DFT results

formula & space group & theory & cell volume per atom [Å3/atom] \\
\hline
InPbO$_3$ & P$\bar{3}$1m, No. 162 & DFT (LDA) & 17.5 \\
Hf$_2$PS$_2$ & R$\bar{3}$m, No. 166 & HSE06+D3(BJ) & 19.4 \\
Rb$_2$TeBr$_3$Cl$_3$ & Cm, No. 8 & DFT-PBEsol & 32.3 \\
BaHOAt & C2/m, No. 12 & DFT (r2SCAN) & 29.1 \\